Calculated properties

Q: What does r²SCAN give for CaLaRh5As2 (P4/mmm)?
A: The DOS at E_F is 0.42 per eV per atom.